Formula & Space group & Theory & Compression modulus [GPa] \\
\hline
trigonal NiIrSb$_2$ & P$\bar{3}$m1, trigonal & DFT (r2SCAN) & 143 \\
Ag3SiO4 & R3c & DFT (r2SCAN) & 101 \\
GaAlGe5O13 & P-1 & r2SCAN+rVV10 & 243 \\
Ni5MnO6 & P3112 & r2SCAN+U & 202 \\